DFT results

| Compound | Case | Functional | Remark | Transition level above valence band of amorphous SiO2 (-1/-2) [eV] | Transition level below conduction band of amorphous SiO2 (-1/-2) [eV] |
|---|---|---|---|---|---|
| single oxygen vacancy near the interface between (100)-oriented orthorhombic Hf$_{0.5}$Zr$_{0.5}$O$_2$ and the amorphous SiO$_2$ beneath it | 5.7 Å into orthorhombic Hf$_{0.5}$Zr$_{0.5}$O$_2$ from interface 2, site bonded to 2 Hf + 1 Zr | HSE06 | one site in one model; a metastable level; this method missed its lab check | 5.31 | 2.17 |